First-principles data

RPBE on r²SCAN+rVV10 geometries run on W adatom on freestanding perfect graphene, biaxially stretched by 2% (remark: not checked against measurements; assumes that the spin changes freely) finished: through-sheet diffusion barrier from where the atom lands = 4.96 eV
rev-vdW-DF2 on r²SCAN+rVV10 geometries run on Al on free-standing pristine 1L h-BN under +4% biaxial strain (tensile) (remark: not checked against measurements) finished: through-sheet diffusion barrier from where the atom lands = 5.00 eV
rev-vdW-DF2 on r²SCAN+rVV10 geometries run on single O atom interacting with a free-standing graphene sheet with one C vacancy (remark: r2SCAN+rVV10 missed the one such barrier measured; the top is no saddle, but the path's highest minimum; only between two bound sites, not for getting free; leaving the opening costs more; partly strain, at r2SCAN+rVV10's lattice constant) finished: permeation barrier across the sheet relative to the landing site = 0.00 eV
rev-vdW-DF2 on r²SCAN+rVV10 geometries run on single Pt atom on free-standing 1L 1H-MoS2 with one S vacancy in the upper face at ε = +2% (biaxial tension) (remark: not checked against measurements) finished: out-of-plane diffusion barrier across the sheet from the top side, from the landing site = 4.61 eV, energy barrier for penetration through the sheet from below, measured from the landing site = 1.90 eV
r²SCAN+rVV10 run on Ag adatom on free-standing N-doped monovacancy graphene, with the 3 atoms around the C vacancy replaced by N (remark: not checked against measurements) finished: through-sheet diffusion barrier from where the atom lands = 4.47 eV
RPBE on r²SCAN+rVV10 geometries run on Na adatom on free-standing graphene with a tetravacancy (one C and its three nearest neighbours removed) (remark: not checked against measurements; leaving the opening costs more) finished: through-sheet diffusion barrier from where the atom lands = 1.04 eV
HSE06+rVV10 on r²SCAN+rVV10 geometries run on Ir adatom on freestanding perfect graphene, biaxially stretched by 6% (remark: not checked against measurements) finished: through-sheet diffusion barrier from where the atom lands = 2.49 eV
r²SCAN+rVV10 run on single Cu atom on unsupported 1H-phase WS2 monolayer with one W atom removed (remark: not checked against measurements; leaving the opening costs more) finished: through-sheet diffusion barrier from where the atom lands = 0.09 eV